Calculated properties

SrAg9Al2 in I41/amd by r²SCAN → D_calc 8.06 g/cm³, energy relative to the most stable decomposition products 22 meV/atom, atomization energy per atom 3.02 eV per atom, DOS at E_F 0.32 per eV per atom
Rb₆Au₂Se in R3̄m by r2SCAN+rVV10 → D_calc 4.01 g/cm³, energy relative to the most stable decomposition products 136 meV/atom, atomization energy per atom 2.11 eV per atom, DOS at E_F 0.49 per eV per atom
La₂TiN₃ in Cmcm by r²SCAN → D_calc 6.65 g/cm³, energy relative to the most stable decomposition products 157 meV/atom, atomization energy per atom 6.00 eV per atom, DOS at E_F 0.42 per eV per atom
epsilon-Ti2N in P42/mnm by r²SCAN → D_calc 4.95 g/cm³, energy relative to the most stable decomposition products -52 meV/atom, atomization energy per atom 6.18 eV per atom, DOS at E_F 0.45 per eV per atom; vs experiment: density 4.91 g/cm³ (X-ray density)